DFT results

* clean Mo(110), band of the symmetric C-H stretch of CH3 bonded to Al (one mode per cell) at the reacting site after the step AlHMe2 → AlMe2* + H*, 1.1 nm² cell: GGA-PBEsol (remark: not checked against measurements; the product may have lower forms) integrated IR absorption intensity per cell, polarised along the surface normal 3.9 km/mol